Calculated properties

We ran DFT (r2SCAN) on calcium monoaluminate (P2₁/c, #14) and found that its density ρ is 3.00 g/cc, its energy relative to competing phases is 10 meV atom⁻¹ and its energy of cohesion is 6.26 eV atom⁻¹. Measurements on CaAl2O4 (P21/c) find a density of 2982 kg/m³ (monoclinic). When Mg₃Al₂Si₃O₁₂ (Ia3̄d, #230) is calculated with DFT (r2SCAN), the density ρ is 3.57 g/cc, the energy relative to competing phases is 17 meV atom⁻¹ and the energy of cohesion is 6.13 eV atom⁻¹. In experiments on it, the density is 3.51 g/cm³ (pyrope garnet).